Computed values

formula	space group	method	surface energy [J/m2]
(11-1) LiSnSe2 surface	#8	r2SCAN+rVV10	0.42
(110) Sc2Ti3Si4 surface	#14	r²SCAN	1.97